First-principles data

WC predicts that D019 MoIr₃ has a DOS within ~0.4 eV of E_F of 0.642 states/eV per atom. DFT-HSE06 predicts that gallium replacing silicon (site 1 of 2) in monoclinic TaSiC₂ (space group Cm, No. 8) (1 in 12) has a DOS within ~0.4 eV of E_F of 0.239 states/eV per atom.